DFT results

[HISS] F occupying the oxygen site in a-InGaZnO4, parent site O, CN = 3: Zn (1.96 Å), In (2.03 Å), In (2.08 Å) (remark: a learned potential made the glass; not checked against measurements; one site in one model; the ion has left its site, so it's more like an interstitial near a neutral vacancy; includes a lasting rearrangement of the glass): (-/+) defect level below the bottom of the conduction band = 0.33 eV